DFT results

[PBEsol] otherwise H-terminated Si(001)-2×1, band of the rock of CH3 bonded to Ge (2 modes per cell) at the reacting site after the step SiH3CH3(g) → SiH3* + CH3* (at neighbouring atoms of two dimers in one row (bare Ge and bare Ge)), cell area 2.4 nm² (remark: not checked against measurements; the product may have lower forms; rough, from few k-points): infrared band strength per cell, summed over the two in-plane axes = 320 km/mol
[rev-vdW-DF2] hydroxylated monoclinic HfO2(-111), with 2.3 terminal OH and 2.3 bridging OH per nm², band of the O-H stretch of OH bonded to two Hf (one mode per cell) at the reacting site after the step O-H* + HfBr4 → O-HfBr3* + HBr, 1.3 nm² cell (remark: not checked against measurements; the product may have lower forms): out-of-plane IR intensity per cell = 0.6 km/mol
[PBEsol] NH2/NH-terminated β-Si3N4(0001) (6.0 NH2 nm⁻², 6.0 NH nm⁻²), band of the Si-N stretch of NH2 bonded to Hf and Si (mixed with the motion of the slab's own bonds; one mode per cell) at the reacting site after the step N-H* + Hf(NMe2)4 → N-Hf(NMe2)3* + HNMe2, cell area 1.5 nm² (remark: not checked against measurements; the product may have lower forms): out-of-plane IR intensity per cell = 70 km/mol
[r2SCAN+rVV10] α-cristobalite SiO2(101) with a single-silanol density of 4.9 nm⁻², band of the Si-O stretch of OH bonded to Si (mixed with the motion of the slab's own bonds; one mode per cell) at the reacting site after the step O-H* + Hf(OMe)4 → O-Hf(OMe)3* + MeOH, cell area 1.6 nm² (remark: not checked against measurements; the product may have lower forms): out-of-plane IR intensity per cell = 35 km/mol
[PBEsol] (0001)-oriented α-Al2O3 with a hydroxylated surface (15.3 bridging OH sites/nm²), band of the bend of CH bonded to two C and Hf (the 2nd highest in wavenumber of 8 such; one mode per cell) at the reacting site after the step O-H* + Hf(MeCp)2Me(OMe) → O-Hf(MeCp)2(OMe)* + CH4, cell area 1.4 nm² (remark: not checked against measurements; the product may have lower forms): out-of-plane IR intensity per cell = 0.3 km/mol
[PBEsol] (111)-oriented diamond with hydrogen termination (one H per topmost C), band of the bend of CH bonded to three C (mixed with the motion of the slab's own bonds; 8 modes per cell) at the reacting site after the step C-H* + MoO2Cl2 → C-MoO2Cl* + HCl, cell area 0.9 nm² (remark: not checked against measurements; the product may have lower forms): out-of-plane IR intensity per cell = 2.1 km/mol
[PBEsol] saturated AlN(10-10) with one Al–NH2 bond per topmost Al and one N–H bond per topmost N, band of the Al-N stretch of NH2 bonded to Al (mixed with the motion of the slab's own bonds; one mode per cell) at the reacting site after the step N-H* + HfCl4 → N-HfCl3* + HCl, cell area 0.9 nm² (remark: not checked against measurements; the product may have lower forms): out-of-plane IR intensity per cell = 19 km/mol